Simulation summary

orthorhombic Pt₂Ni₃CuAl₆ [Amm2, no. 38] / r2SCAN meta-GGA / electronic density of states near the Fermi level (within about 0.4 eV): 0.316 states/eV per atom
Cu3AsSe4 [Amm2] / GGA-PBEsol / electronic density of states near the Fermi level (within about 0.4 eV): 0.534 states/eV per atom / relative energy E_rel (reference: I4̄2m ordering): 46.34 meV atom⁻¹
monoclinic YIrAgAl₅ [C2/m, no. 12], under uniaxial strain of +2% in the [010] direction / r2SCAN meta-GGA / electronic density of states near the Fermi level (within about 0.4 eV): 0.311 states/eV per atom / elastic strain energy: 2.605 meV atom⁻¹ / uniaxial stress σ (positive in tension): 2.236 GPa
orthorhombic TiTaO₄ [P2₁2₁2, no. 18] / r2SCAN meta-GGA / electronic density of states near the Fermi level (within about 0.4 eV): 0.388 states/eV per atom / spin polarisation in the vicinity of the Fermi level: 60.99 % / largest on-site spin moment: 0.750 μ_B / relative energy E_rel (reference: P21/c ordering): 18.30 meV atom⁻¹
monoclinic Au₆Sn₅ [C2/c, no. 15], biaxially strained by +1.5% in the (001) plane / MS-B86bl / electronic density of states near the Fermi level (within about 0.4 eV): 0.382 states/eV per atom
Pt4CoCuAl6 [I4/mmm], +1% biaxial strain in the (001) plane, other dimensions held / TASK / electronic density of states near the Fermi level (within about 0.4 eV): 0.311 states/eV per atom
trigonal Hf₃PtSe₈ [P3̄m1, no. 164], -4.5% biaxial (0001) strain at constant perpendicular cell length / rev-vdW-DF2 / electronic density of states near the Fermi level (within about 0.4 eV): 0.199 states/eV per atom / elastic strain energy: 50.57 meV atom⁻¹ / mean biaxial stress (tension positive): -7.680 GPa
monoclinic SnTiSe₄ [C2, no. 5] / rev-vdW-DF2 / electronic density of states near the Fermi level (within about 0.4 eV): 0.329 states/eV per atom
L12 YPd₃ [Pm3̄m, no. 221] / GGA-PBEsol / electronic density of states near the Fermi level (within about 0.4 eV): 0.616 states/eV per atom
LaFe2Ga [P63/mmc], no spin / r2SCAN meta-GGA / electronic density of states near the Fermi level (within about 0.4 eV): 1.208 states/eV per atom / energy difference E − E(FM start): 508.6 meV per Fe atom
triclinic ZnCu₂Al₂Se₆ [P1, no. 1] / TM / electronic density of states near the Fermi level (within about 0.4 eV): 0.478 states/eV per atom
trigonal Si₃GeSn₂ [P3m1, no. 156], biaxially strained by -2% in the (0001) plane / r2SCAN meta-GGA / electronic density of states near the Fermi level (within about 0.4 eV): 0.159 states/eV per atom / elastic strain energy: 10.08 meV atom⁻¹ / mean biaxial stress (tension positive): -3.274 GPa